{"formula": "(10-13)-oriented BiAuBa surface", "sg": "P6_3/mmc, #194", "xc": "r2SCAN+rVV10", "surface energy γ [J/m^2]": 0.8}
{"formula": "(0001)-oriented Cu2YLiP2 surface", "sg": "P-3m1, #164", "xc": "r²SCAN", "surface energy γ [J/m^2]": 0.6}
{"formula": "(102)-oriented NiBaC2 surface", "sg": "Amm2, #38", "case": "no spin", "xc": "r²SCAN", "surface energy γ [J/m^2]": 0.7}
{"formula": "CeOs2RhB2", "sg": "Cmmm", "case": "(110) surface", "xc": "r²SCAN", "surface energy γ [J/m^2]": 2.5}